{"formula": "a-Sr₀.₉Al₀.₁O₁.₀₅/GaN interface", "xc": "r²SCAN with hybrid band edges", "remark": "a learned potential made the glass; this method failed a lab check: barrier for electrons", "electron barrier [eV]": 1.506}
{"formula": "Ba2IrPdIn4", "sg": "Amm2", "case": "193Ir Mössbauer spectrum", "xc": "DFT-r2SCAN", "quadrupole splitting (Ir) [mm/s]": 3.49, "field gradient Vzz (Ir) [×10²¹ V/m²]": 22.5, "field gradient's asymmetry (Ir)": 0.18}
{"formula": "ZnWF6", "sg": "R-3", "xc": "r²SCAN + SOC", "orbital moments (spins along c, W) [μB]": -0.233, "orbital moments (spins along c, F) [μB]": 0.005, "orbital moments (spins along a, W) [μB]": -0.398, "orbital moments (spins along a, F) [μB]": -0.004}
{"formula": "PbHg₃F₈", "sg": "Pm3̄m, no. 221", "xc": "DFT-r2SCAN", "field gradient Vzz (Hg) [×10²¹ V/m²]": -1.57, "field gradient's asymmetry (Hg)": 0.00, "quadrupole coupling size (Hg) [MHz]": 14.6, "highest NQR line (Hg) [MHz]": 7.32}
{"formula": "MoS₂Cl₃", "sg": "P2₁/c, no. 14", "xc": "r²SCAN+U+rVV10", "field gradient Vzz (Mo) [×10²¹ V/m²]": -7.18, "field gradient's asymmetry (Mo)": 0.65, "quadrupole coupling size (Mo) [MHz]": 3.82, "highest NQR line (Mo) [MHz]": 1.07}
{"formula": "R-phase nickel titanium", "sg": "P3̄, no. 147", "xc": "DFT-r2SCAN", "lowest plasmon [eV]": 14.77, "width of hyperbolic range [eV]": 0.00}
{"formula": "cristobalite-like boron phosphate", "case": "Cu in an interstitial position", "xc": "DFT-HSE06", "remark": "further charges may be stable", "transition level above valence band (+1/-1) [eV]": 6.51, "transition level below conduction band (+1/-1) [eV]": 3.00}
{"formula": "Fd-3m Si(111) on Pmn21 Ag3PSe4(010)", "xc": "r²SCAN+rVV10", "work of separation [J/m²]": 1.42, "interface dipole [eV]": -0.29}
{"formula": "YZrRhIr", "sg": "P4mm, no. 99", "xc": "DFT-r2SCAN", "field gradient Vzz (Ir) [×10²¹ V/m²]": -2.02, "field gradient's asymmetry (Ir)": 0.00, "quadrupole coupling size (Ir) [MHz]": 39.8, "highest NQR line (Ir) [MHz]": 19.9}
{"formula": "BaLa₂Pt", "sg": "R3m, no. 160", "xc": "DFT-r2SCAN", "nearest neighbours (La–Pt) [Å]": 2.94, "nearest neighbours (Ba–La) [Å]": 4.28}
{"formula": "ZnGe(PO4)2", "sg": "C2/m", "case": "at 300 K", "xc": "DFT-r2SCAN", "median free path (heat carriers) [nm]": 4.6, "median lifetime (heat carriers) [ps]": 1.5}
{"formula": "MgOsO₄", "sg": "Cmmm, no. 65", "case": "Mössbauer signal from 189Os nuclei", "xc": "DFT-r2SCAN", "quadrupole coupling (Os) [mm/s]": -6.25, "field gradient Vzz (Os) [×10²¹ V/m²]": -8.78, "field gradient's asymmetry (Os)": 0.22}
{"formula": "Ba₂Ni₂Si", "sg": "R3̄m, no. 166", "xc": "r²SCAN+rVV10", "field gradient Vzz (Si) [×10²¹ V/m²]": 4.31}
{"formula": "Cu₂HgI₂Cl₂", "sg": "P2, no. 3", "xc": "r²SCAN+rVV10", "field gradient Vzz (Hg) [×10²¹ V/m²]": -27.8, "field gradient's asymmetry (Hg)": 0.19, "quadrupole coupling size (Hg) [MHz]": 260, "highest NQR line (Hg) [MHz]": 131}
{"formula": "Cd5Te4S", "sg": "R3m", "xc": "HSE06 + SOC", "undoped Seebeck coefficient (a, 600 K) [μV/K]": -208, "undoped Seebeck coefficient (a, 900 K) [μV/K]": -179, "undoped Seebeck coefficient (c, 600 K) [μV/K]": -807, "undoped Seebeck coefficient (c, 900 K) [μV/K]": -548}
{"formula": "Y₃InO", "sg": "P1̄, no. 2", "xc": "r²SCAN+rVV10", "states at Fermi level [per eV per atom]": 0.33, "unenhanced Sommerfeld coefficient [mJ/(mol K²)]": 3.90}